DFT results

At the vdW-DF3-opt1 level, SrPdO3 in P63/mmc shows a mean atomic volume of 13.4 A^3/atom.